DFT results

We ran ωB97X-D3(BJ) on the TS of the ligand exchange B(CH<sub>3</sub>)<sub>3</sub>(g) + Zn(C<sub>2</sub>H<sub>5</sub>)<sub>2</sub>(g) → B(CH<sub>2</sub>CH<sub>3</sub>)(CH<sub>3</sub>)<sub>2</sub>(g) + Zn(C<sub>2</sub>H<sub>5</sub>)(CH<sub>3</sub>)(g) (step 1 of 2 on the singlet surface) and found that its B-C distance (bond that the reaction breaks) is 1.63 Å, its B-C Mayer bond order (bond that the reaction breaks) is 1.13, its Zn-C distance (bond that the reaction breaks) is 2.03 Å, its Zn-C Mayer bond order (bond that the reaction breaks) is 0.75, its B-C distance (bond that the reaction forms) is 2.23 Å and its B-C Mayer bond order (bond that the reaction forms) is 0.32.
When gaseous B(CF3)Cl2⁻ (doublet, anion of: dichloro(trifluoromethyl)borane) is calculated with ωB97X-D3(BJ), the B-C distance is 1.607 Å, the B-Cl distance (center to ligand) is 1.834 Å, the C-B-Cl angle is 113 degrees and the Cl-B-Cl angle is 114 degrees.
We ran ωB97X-D3(BJ) on gaseous B(CF3)⁺ (doublet, cation of: (trifluoromethyl)boron) and found that its B-C distance is 1.727 Å.
We ran ωB97X-D3(BJ) on gaseous B(CF3)Cl2 (name: dichloro(trifluoromethyl)borane) and found that its B-C distance is 1.620 Å, its B-Cl distance (center to ligand) is 1.724 Å, its C-B-Cl angle is 119 degrees and its Cl-B-Cl angle is 122 degrees.
When gaseous [B(iBu)3]2 is calculated with PBE0-D3(BJ), the B-C distance (centre to ligand) is 1.575 Å, the intrinsic atomic orbital charge on the central B is 0.34 e, the Bader charge on the central B is 1.98 e and the distance between the two central atoms is 4.140 Å.
When gaseous BMe2(SMe) is calculated with PBE0-D3(BJ), the B-C distance (centre to ligand) is 1.568 Å, the B-S distance (centre to ligand) is 1.787 Å, the intrinsic atomic orbital charge on the central B is 0.17 e and the Bader charge on the central B is 1.92 e.
When gaseous B(CO)⁺ (singlet, cation of: carbonylboron) is calculated with ωB97X-D3(BJ), the B-C distance is 2.138 Å.
We ran ωB97X-D3(BJ) on the transition state of the gas-phase protolysis B(CH3)3 + HCOOH → B(CH3)2(OCHO) + CH4 (singlet path) and found that its B-C distance (breaking bond) is 1.82 Å, its B-C Mayer bond order (breaking bond) is 0.73, its H-O distance (breaking bond) is 1.27 Å, its H-O Mayer bond order (breaking bond) is 0.41, its B-O distance (forming bond) is 1.58 Å and its B-O Mayer bond order (forming bond) is 0.82.
We ran PBE0-D3(BJ) on gaseous BMe2(OAc) and found that its B-C distance (centre to ligand) is 1.576 Å, its B-O distance (centre to ligand) is 1.615 Å, its intrinsic atomic orbital charge on the central B is 0.48 e and its Bader charge on the central B is 2.10 e.
We ran ωB97X-D3(BJ) on a gas-phase ligand-exchange intermediate (reactants Ga(CH<sub>3</sub>)<sub>3</sub> + BH<sub>3</sub>, products GaH(CH<sub>3</sub>)<sub>2</sub> + BH<sub>2</sub>CH<sub>3</sub>) (spin multiplicity 1, containing both the breaking and the forming bonds) and found that its B-C distance (bond that the reaction forms) is 1.68 Å and its B-C Mayer bond order (bond that the reaction forms) is 0.88.
We ran ωB97X-D3(BJ) on gaseous B(tBu)Cl2 (name: (tert-butyl)dichloroborane) and found that its B-C distance (center to ligand) is 1.577 Å, its B-Cl distance (center to ligand) is 1.754 Å, its C-B-Cl angle is 122 degrees and its Cl-B-Cl angle is 116 degrees.
When gaseous BMe2⁻ (singlet, anion of: dimethylboron) is calculated with ωB97X-D3(BJ), the B-C distance (center to ligand) is 1.600 Å and the C-B-C angle is 109 degrees.
We ran ωB97X-D3(BJ) on gaseous BMe(OH)2⁺ (doublet, cation of: dihydroxy(methyl)borane) and found that its B-C distance is 1.901 Å, its shortest B-O distance (center to ligand) is 1.303 Å, its longest B-O distance (center to ligand) is 1.310 Å, its smallest C-B-O angle is 108 degrees, its largest C-B-O angle is 111 degrees and its O-B-O angle is 141 degrees.